{"formula": "Si adatom on the WSi2(101) surface terminated by Si atoms (bulk space group C11b)", "case": "unreconstructed surface, lowest-energy termination", "xc": "r2SCAN meta-GGA", "remark": "not checked against measurements; this ideal face wouldn't be stable in equilibrium", "jump attempt frequency along [010] in Vineyard's harmonic transition state theory [THz]": 2.3, "size of the imaginary frequency along the reaction coordinate at the transition state, migration along [010] [THz]": 0.6}